Task: estimate the RPBE on r²SCAN geometries result for Bi on Zr's site in amorphous ZrB2 (mean over sites) (remark: not checked against measurements; a learned potential made the glass; sites were chosen for an easy hop of the host's atom).
Answer: E_bind to an adjacent Zr vacancy (> 0 for attraction) 0.46 eV, migration energy for exchange with a neighbouring Zr vacancy 0.96 eV and vacancy-hop activation energy relative to Zr self-diffusion (migration barrier difference minus binding energy) -0.97 eV

Q: What does RPBE//r²SCAN+rVV10 give for TiN(100) + 5.6 S/nm² (adsorbed on the bare surface) (0.71 nm² supercell) (remark: a rebuilt layer, which a real surface needn't reach)?
A: The φ is 5.72 eV and the work-function difference, modified minus unmodified surface is 3.09 eV.

Task: estimate the optB88-vdW//rev-vdW-DF2 result for RuOF4* + Zn* → RuOF3* + ZnF* over Ru(0001) at an Zn precoverage of 15.7 per nm² (supercell area of 1.02 nm²) (remark: the same calculation in rev-vdW-DF2 missed its lab check on clean surfaces' barriers; an adsorbed state may be short-lived; the path may rise further; the barrier may be too low, as DFT didn't follow the whole path; a lower minimum lies just before the saddle; only an estimate, as no saddle converged; the top lies below the separated reactants or products).
Answer: activation energy relative to the separately adsorbed reactants -0.18 eV

Q: What does DFT (r2SCAN) give for wurtzite AlN alloyed with Mg and V at 8.33% and 4.17% of the cation sites, respectively (zero pressure, single Al42Mg4V2N48 SQS realization, lowest switching path found with all atoms free to move independently, 48 f.u.) (remark: not checked against measurements)?
A: The polarisation switching barrier is 80.9 meV per formula unit.

Q: What does r²SCAN+rVV10 on r²SCAN geometries give for an extra Rh atom in borophosphosilicate glass at a 3:2:14 ratio of B to P to Si (mean over the most stable site of each cell) (remark: not checked against measurements; the glass is a bond-switching model)?
A: The (2+/+) CTL above the VBM is 0.62 eV, the (+/0) CTL above the VBM is 3.19 eV and the (0/−) CTL above the VBM is 3.66 eV.

Task: estimate the hybrid DFT (HSE06) result for a carbon dopant on a sulfur site in 2H-MoS2 in P6_3/mmc (total magnetic moment 0 μB for q = 0 and 1 μB for q = -1) (remark: such values missed their lab check).
Answer: photoluminescence linewidth at 0 K for recombination of a conduction-band electron with the defect in charge state 0 0.24 eV and full width at half maximum of the emission band at 0 K for hole capture at charge -1 0.13 eV

Q: What does DFT (r2SCAN) give for vacancy-assisted magnesium migration in Ni2Al3 in P-3m1 (Al-substitutional, in a pair with V_Al, rich limits at Δμ_i = 0 or zero vacancy formation energy, whichever is reached first, without other compounds) (remark: this method missed its lab check; an upper bound; diffusion in real samples may be far faster)?
A: The activation energy of diffusion with equilibrium vacancies, Ni-rich is 2.91 eV and the activation energy of diffusion with equilibrium vacancies, Al-rich is 3.97 eV.

Task: estimate the DD-r²SCAN result for Cu on Ti's site in anatase TiO2 in I41/amd (net spin 2 μB at charge -1 and 1 μB at charge -2) (remark: such values missed their lab check).
Answer: energy released on relaxing charge state -1 from the equilibrium geometry of charge state -2 to its own 1.10 eV, electron–phonon coupling strength (Huang–Rhys factor) in charge state -1, from the geometry of charge state -2 22, ħω_eff, charge state q = -1, along the -1/-2 configuration coordinate 43 meV, energy released on relaxing charge state -2 from the equilibrium geometry of charge state -1 to its own 0.93 eV, electron–phonon coupling strength (Huang–Rhys factor) in charge state -2, from the geometry of charge state -1 23 and ħω_eff, charge state q = -2, along the -1/-2 configuration coordinate 33 meV